First-principles data

1. CuPt-ordered Ga₀.₅Al₀.₅As, Si-for-Al substitution (Si(Al)), substituted fraction x = 1/7: PBEsol (remark: doubtful) cell parameter along the c axis 19.67 Å